Calculated properties

Calculations on chlorine at the carbon position in 4H-silicon carbide in No. 186 (4H polytype, charge +3, C3v symmetry) with HSE06 at r2SCAN's lattice yield an average distance between the defect Cl atom and 4 neighboring Si atoms of 2.296 Å.